First-principles data

Compound & Symmetry & System & Functional & Remark & Result \\
\hline
orthorhombic TiSi (titanium monosilicide) & Pnma & titanium atoms randomly occupying silicon lattice sites, defect concentration 24% on the Si sublattice, 12.0 per 100 sites overall, FM starting configuration, frozen lattice, orientationally averaged & r2SCAN + Kubo-Greenwood on PBEsol geometries & may be somewhat high, as the method gives the perfect crystal a resistivity too; the host has few or slow carriers, so it may be off severalfold; some moments ended antiparallel, which may not be the lowest order; the lattice partly rebuilt itself on relaxing; a cell changed shape, which a film might not allow; this functional tends to overestimate metals' moments; relaxed without spin & residual resistivity of one spin channel alone (spin parallel to the starting moments) 380 μΩ cm; residual resistivity of one spin channel alone (spin antiparallel to the starting moments) 390 μΩ cm \\
low-cristobalite SiO2(101) (single-silanol coverage: 4.9 nm⁻²) & - & band of the bend of OH bonded to Si (mixed with the bend of OH bonded to Hf and Si; one mode per cell) at the reacting site after the step Hf-O-H* + Ti(OMe)4 → Hf-O-Ti(OMe)3* + MeOH (earlier: HfCl4 binds at O-H and loses Cl as HCl, then H2O replaces the grafted group's Cl with OH, releasing HCl (three times)), slab model with a cell area of 1.6 nm² & r2SCAN+rVV10 & such values missed their lab check in r2SCAN+rVV10; the product may have lower forms & harmonic wavenumber 1080 cm-1 \\
wurtzite gallium(III) nitride & P6_3mc & complex of a Cd atom occupying a Ga lattice site and interstitial Li, charge +1, spin 1/2, about Cs symmetry, nucleus: Cd with 4 N at 2.10 to 2.21 Å and 1 Li at 2.40 Å, part of the defect, 2.19 Å from the atom with the most spin & HSE & - & net spin on the atom (in its Voronoi cell) 0.038 electrons; net s spin on the atom (in its PAW sphere) -0.015 electrons; net p spin on the atom (in its PAW sphere) 0.027 electrons; net d spin on the atom (in its PAW sphere) 0.036 electrons; net f spin on the atom (in its PAW sphere) 0.003 electrons \\
IrO2 (110) surface, no adsorbates & - & etch step *OH + *OH → *O + H2O(g) (H2O forming from OH and a neighbouring OH; once the site has reacted with 2 HCl), in-plane supercell area: 1.20 nm2 & r2SCAN+rVV10 & - & Bader charge of the reacting H atom at the transition state 0.62 e \\
rutile GeO2 (P42/mnm) doped with Ti on 4.17% of the Ge sites (1.5×10²¹ cm⁻³) & - & periodic dopants in charge state q = 0, undoped lattice parameters from r2SCAN, w/o SOC & HSE06 on r2SCAN geometries & not checked against measurements & shift of the valence band edge on doping (aligned at the host's cores) 0.001 eV; spectral weight kept by the valence band edge 100 %; share of the valence band edge on Ti 0.1 %; shift of the conduction band edge on doping (aligned at the host's cores) 0.189 eV; spectral weight kept by the conduction band edge 93 %; share of the conduction band edge on Ti 1.7 % \\
cubic Rh (metallic rhodium) & Fm-3m & decohesion at a (111) layer of interstitial boron atoms, 4.0 B atoms/nm² (1 per 4 primitive surface cells), charge-neutral supercell, cleaved between atomic layers 2.19 Å apart & r²SCAN & r2SCAN probably overstates the clean faces' magnetism & traction (at a rigid opening of 0.25 Å) 26.9 GPa; traction (at a rigid opening of 0.45 Å) 33.2 GPa; traction (at a rigid opening of 0.53 Å) 33.6 GPa; traction (at a rigid opening of 0.65 Å) 32.8 GPa; traction (at a rigid opening of 0.9 Å) 28.1 GPa; traction (at a rigid opening of 1.4 Å) 16.0 GPa \\
sapphire (aluminium oxide) & - & complex of a Ga atom occupying an Al lattice site and a Ge atom occupying an Al lattice site, charge 0, spin 1/2, about C3 symmetry, nucleus: Ga with 6 O at 1.90 to 2.05 Å, part of the defect, 2.79 Å from the atom with the most spin & PBEsol on HSE06 geometries & this charge is never the stable one; the isotropic part lacks core polarization & isotropic ⁶⁹Ga hyperfine coupling a -11.5 MHz; axial ⁶⁹Ga hyperfine coupling b (A∥ = a + 2b) 0.55 MHz \\
monoclinic ordered Ga0.125Al0.875N & Cm & Gd atom occupying an Al lattice site, ordered alloy structure, 2a position with 4 bonds to N averaging 1.90 Å in the host, growth conditions minimizing the defect formation energy, μ − μ(element) = -2.37 eV for Gd and -1.98 eV for Al & r2SCAN with HSE06 band edges & not converged with the cell's size; the guest's 4f shell is frozen; not checked against measurements & formation energy with Fermi level at valence band top (charge 0) 2.29 eV; formation energy with Fermi level at valence band top (charge -1) 8.11 eV; formation energy with Fermi level in mid gap 2.29 eV \\
gaseous As(OEt)2 & - & name: diethoxoarsenic & binary-encounter-Bethe (BEB) theory on G0W0 levels//ωB97X-D3(BJ) & this method missed its lab check & peak total electron-impact ionization cross section 19.1 Å² \\
SiH3 on Si(111) terminated by one H atom per surface Si atom & - & molecular adsorption, coverage 0.87 nm⁻² & r2SCAN+rVV10 & not checked against measurements; at best metastable, as a reacted form is lower in r2SCAN+rVV10 & adsorption energy (negative if bound) -0.21 eV \\
amorphous gallium zinc oxide with an atomic Ga:Zn ratio of 1:2 & - & Zn atom (neighbours O at 1.89, 1.92, 1.98 and 2.06 Å; nearest metal Zn at 3.00 Å; 2.43 Å from the defect) at interstitial H (charge +1; as a hydroxyl; nearest metals Ga at 2.3 Å, Zn at 2.4 Å, Ga at 2.4 Å, Ga at 2.6 Å and Zn at 2.7 Å) & LAK on r2SCAN geometries & such values missed their lab check; a learned potential made the glass & quadrupole coupling C_Q of ⁶⁷Zn 21.6 MHz; field-gradient asymmetry η 0.78 \\
a Mo vacancy near the interface of amorphous SiO2 on monolayer MoS2 & - & 3.1 Å into the monolayer MoS2 from interface 2, at a site bonded to 6 S & HSE06+D3(BJ) & one site in one model; the carrier is trapped on other atoms nearby; this method missed its lab check & transition level above valence band of monolayer MoS2 (-1/-2) 1.52 eV; transition level below conduction band of monolayer MoS2 (-1/-2) 0.60 eV; transition level above valence band of amorphous SiO2 (-1/-2) 4.30 eV; transition level below conduction band of amorphous SiO2 (-1/-2) 3.17 eV \\